formula	method	remark	result
β-(AlxGa1−x)2O3 (x = 0.125)/β-(AlxIn1−x)2O3 (x = 0.75) heterostructure on β-AlGaO3(001)	a dielectric-dependent hybrid + SOC	-	conduction band offset (β-Al1.5In0.5O3 relative to β-Al0.25Ga1.75O3) 0.509 eV; theoretical band gap of β-Al0.25Ga1.75O3 5.453 eV; theoretical band gap of β-Al1.5In0.5O3 6.143 eV
ZnxCd1−xS (x = 0.5)/Ge heterostructure on In0.625Ga0.375P(110)	HSE06 + SOC	this method failed a lab check: barrier for electrons	conduction band offset (Ge relative to Zn0.5Cd0.5S) 0.104 eV
InxAl1−xP (x = 0.625)/GaAs heterostructure on GaAs(110)	HSE06 + SOC	-	conduction band offset (GaAs relative to In0.625Al0.375P) -0.179 eV; valence band offset (In0.625Al0.375P relative to GaAs) -0.595 eV; theoretical band gap of In0.625Al0.375P 2.078 eV; theoretical band gap of GaAs 1.304 eV
Zn0.5625Cd0.4375S0.4375Se0.5625/ZnS0.25Se0.4375Te0.3125 heterostructure on GaAs(001)	HSE06 + SOC	-	conduction band offset (ZnS0.25Se0.4375Te0.3125 relative to Zn0.5625Cd0.4375S0.4375Se0.5625) 0.455 eV; valence band offset (Zn0.5625Cd0.4375S0.4375Se0.5625 relative to ZnS0.25Se0.4375Te0.3125) -0.666 eV; theoretical band gap of Zn0.5625Cd0.4375S0.4375Se0.5625 2.084 eV; theoretical band gap of ZnS0.25Se0.4375Te0.3125 1.873 eV
MgS0.625Te0.375/CdS0.75Se0.25 on InP(001)	HSE06 + SOC	-	conduction band offset (CdS0.75Se0.25 relative to MgS0.625Te0.375) -1.425 eV; valence band offset (MgS0.625Te0.375 relative to CdS0.75Se0.25) 0.541 eV; theoretical band gap of MgS0.625Te0.375 2.732 eV; theoretical band gap of CdS0.75Se0.25 1.848 eV
β-AlGaO3/β-Al0.75Ga1.25O3 on β-Al0.25Ga1.75O3(010)	a dielectric-dependent hybrid + SOC	-	conduction band offset (β-Al0.75Ga1.25O3 relative to β-AlGaO3) -0.322 eV; theoretical band gap of β-AlGaO3 6.194 eV; theoretical band gap of β-Al0.75Ga1.25O3 5.848 eV
InAs1−xPx (x = 0.8125)/InxGa1−xAs (x = 0.75) heterostructure on InP(001)	HSE06 + SOC	-	conduction band offset (In0.75Ga0.25As relative to InAs0.1875P0.8125) -0.339 eV; valence band offset (InAs0.1875P0.8125 relative to In0.75Ga0.25As) -0.379 eV; theoretical band gap of InAs0.1875P0.8125 1.166 eV; theoretical band gap of In0.75Ga0.25As 0.448 eV
La0.5Y0.5LuO3/YLuO3 on LaInO3(001)	a dielectric-dependent hybrid + SOC	this method failed a lab check: barrier for electrons	conduction band offset (YLuO3 relative to La0.5Y0.5LuO3) -0.221 eV
InP/In0.6875Ga0.3125As0.1875P0.8125 on InP(001)	HSE06 + SOC	-	conduction band offset (In0.6875Ga0.3125As0.1875P0.8125 relative to InP) -0.023 eV; valence band offset (InP relative to In0.6875Ga0.3125As0.1875P0.8125) -0.178 eV; theoretical band gap of InP 1.384 eV; theoretical band gap of In0.6875Ga0.3125As0.1875P0.8125 1.184 eV
GaSb/AlxGa1−xSb (x = 0.125) heterostructure on InAs(001)	HSE06 + SOC	-	conduction band offset (Al0.125Ga0.875Sb relative to GaSb) 0.067 eV; valence band offset (GaSb relative to Al0.125Ga0.875Sb) 0.056 eV; theoretical band gap of GaSb 0.610 eV; theoretical band gap of Al0.125Ga0.875Sb 0.733 eV
SrTiO3/BaxSr1−xGeO3 (x = 0.5) heterostructure on SrTiO3(001)	a dielectric-dependent hybrid + SOC	this method failed a lab check: barrier for electrons	conduction band offset (Ba0.5Sr0.5GeO3 relative to SrTiO3) -2.069 eV
InxAl1−xP (x = 0.9375)/InxAl1−xP (x = 0.8125) heterostructure on InP(001)	HSE06 + SOC	-	conduction band offset (In0.8125Al0.1875P relative to In0.9375Al0.0625P) 0.168 eV; valence band offset (In0.9375Al0.0625P relative to In0.8125Al0.1875P) 0.024 eV; theoretical band gap of In0.9375Al0.0625P 1.483 eV; theoretical band gap of In0.8125Al0.1875P 1.676 eV